DFT results

According to DFT (r2SCAN), CaMg3Pd in Cmmm has a Pd 4d electron count per atom (filled states) of 9.7 and an occupied Pd 4d band center relative to the Fermi level of -3.22 eV.

According to DFT (r2SCAN), Sr₃HgIn in Cmcm, No. 63 has an electronic density of states N(E_F) with SO coupling of 0.67 per eV per atom.

At the r2SCAN+U shifted to the HSE06 gap level, Tl₂MnCrF₆ in I4/mmm, No. 139 shows an ordinary refractive index at 589 nm of 1.83 and a refractive index along the c axis at 589 nm of 1.82.

At the DFT (r2SCAN) level, La2Rh12Si7 in P-6 shows an interband part of Im ε(ω) at a photon energy of 0.5 eV of 53, an interband part of Im ε(ω) at a photon energy of 0.75 eV of 46, an interband part of Im ε(ω) at a photon energy of 1 eV of 45, an interband part of Im ε(ω) at a photon energy of 1.25 eV of 38, an interband part of Im ε(ω) at a photon energy of 1.5 eV of 31 and an interband part of Im ε(ω) at a photon energy of 2 eV of 23.

According to DFT (r2SCAN), YMgAuZn in F4̄3m, No. 216 has a Bader volume averaged over Y sites of 15.4 Å³, a Bader volume averaged over Mg sites of 6.7 Å³, a Bader volume averaged over Au sites of 33.6 Å³ and a Bader volume averaged over Zn sites of 24.4 Å³.

According to r2SCAN+rVV10, C₁₆H₁₇ClO₄ in P1̄, No. 2 has an electron density-of-states effective mass of 6.9 m₀, an effective density of states at the conduction band edge at 300 K of 4.5e+20 cm⁻³, an energy offset of the second conduction band from the first of 0.01 eV, an effective mass of a hole (m*_h) of 17 m₀, a m*_DOS,h of 11 m₀ and an effective density of states at the valence band edge at 300 K of 9e+20 cm⁻³.

According to DFT (r2SCAN), Au2Zn in Immm has a gold 5d density of states at the Fermi energy per eV per gold atom of 0.063 and a zinc 3d density of states at the Fermi energy per eV per zinc atom of 0.006.

At the r2SCAN+U level, Zr₁₁VO₂₄ in Pmm2, No. 25 shows an effective density of states at the valence band edge at 300 K of 7.6e+20 cm⁻³, a valence-band separation E_v1 − E_v2 within the VBM spin channel of 1.27 eV and a depth of the opposite-spin valence-band top below the VBM of 1.25 eV.

At the r2SCAN+U+rVV10 level, SrPb₂MnCl₈ in P2/m, No. 10 shows an electron density-of-states effective mass of 1.6 m₀, an effective density of states at the conduction band edge at 300 K of 5.1e+19 cm⁻³, an energy difference from the first conduction band to the next with the same spin of 0.06 eV, an effective mass of a hole (m*_h) of 2.2 m₀, a m*_DOS,h of 3.8 m₀ and an effective density of states at the valence band edge at 300 K of 1.8e+20 cm⁻³.

According to DFT (r2SCAN), Ti₂MnSi₂ in Immm, No. 71 has a real relative permittivity (n² − k²) at 633 nm of 3.7 and an imaginary part of the dielectric function at 633 nm of 17.

According to DFT (r2SCAN), TiPd₈Cu₂ in C2/m, No. 12 has a real relative permittivity (n² − k²) at 633 nm of -16 and an imaginary part of the dielectric function at 633 nm of 28.

According to hybrid DFT (HSE06), La₅SbSe₄ in I4/mmm, No. 139 has a calculated energy gap of 0.00 eV.

According to r2SCAN+rVV10, Na₂Ag₂UTe₄ in C2/m, No. 12 has a volume per atom of 28.5 Å3/atom.

According to r2SCAN+rVV10 shifted to the HSE06 gap, K3PS3 in P213 has a direct absorption onset at α = 10 μm⁻¹ of 3.68 eV, a direct-transition absorption coefficient α(589 nm) of 0.00 per μm and an ideal PCE at 0.5 μm absorber thickness (direct transitions only) of 0.6 %.

At the DFT (r2SCAN) level, BaPt₃P₂ in C2/m, No. 12 shows a rigidity modulus of 31.3 GPa, a modulus of elasticity in tension of 86.0 GPa, a Poisson ratio (ν) of 0.37, a ρ of 10.7 g/cm³, a modulus of hydrostatic compression of 104 GPa and a Ranganathan–Ostoja-Starzewski anisotropy index of 12.

At the r2SCAN+rVV10 level, Cs2PtCl4F2 in I4/mmm shows a m_h* (ab plane) of 2.0 m₀.